Within PBEsol, gamma-Ba$_4$Ta$_2$O$_9$ [P6$_3$/m] (+2.4% biaxial strain in the (0001) plane) is found to have a lowest optical phonon at the zone centre (negative if imaginary) of 31.99 cm⁻¹.
Within PET-OMAD-S (machine-learned potential), YScIn$_2$N$_4$ [P4/mmm] is found to have a lowest optical phonon at the zone centre (negative if imaginary) of 96.64 cm⁻¹.
Within CHGNet 0.3.0 (machine-learned potential), BN [F-43m] (-1% biaxial strain in the (001) plane) is found to have a lowest optical phonon at the zone centre (negative if imaginary) of 795.9 cm⁻¹.
Within r²SCAN+D3(BJ), CdI2-type tin diselenide (+1.8% shear strain between [1-100] and [0001]) is found to have a lowest optical phonon at the zone centre (negative if imaginary) of 122.3 cm⁻¹.
Within SevenNet-l3i5 (machine-learned potential), wurtzite copper(I) chloride [P6$_3$mc] (-1% biaxial strain in the (0001) plane) is found to have a lowest optical phonon at the zone centre (negative if imaginary) of 32.24 cm⁻¹.
Sr$_3$Ti$_2$SnO$_9$ [P4/mmm] was studied in PBE, where its lowest optical phonon at the zone centre (negative if imaginary) equals -180.4 cm⁻¹, its mean electronic relative permittivity equals 5.426, its long-wavelength refractive index (mean over directions) equals 2.329 and its birefringence (extraordinary less ordinary index) equals -0.031.
Within PET-OMAD-S (machine-learned potential), gallium [Cmce] (-3% biaxial strain in the (001) plane) is found to have a lowest optical phonon at the zone centre (negative if imaginary) of 82.32 cm⁻¹.
Within MACE-MPA-0 (machine-learned potential), AlBAs$_2$ [R3m] is found to have a lowest optical phonon at the zone centre (negative if imaginary) of 88.62 cm⁻¹.
Within PET-OMat-S (machine-learned potential), Mg2Sn [Fm-3m] (on the lattice of Mg2Pb) is found to have a lowest optical phonon at the zone centre (negative if imaginary) of 160.1 cm⁻¹.
Within SevenNet-l3i5 (machine-learned potential), thallium bismuth telluride [R$\bar{3}$m] is found to have a lowest optical phonon at the zone centre (negative if imaginary) of 33.90 cm⁻¹.
Within SevenNet-l3i5 (machine-learned potential), Co2Pd3Si10 [I4/mmm] (remark: doubtful: it relaxed to a cell whose proportions differ from the given one's by over 8%) is found to have a lowest optical phonon at the zone centre (negative if imaginary) of 30.83 cm⁻¹.
hexagonal close-packed zirconium was studied in r2SCAN, where its lowest optical phonon at the zone centre (negative if imaginary) equals 90.18 cm⁻¹.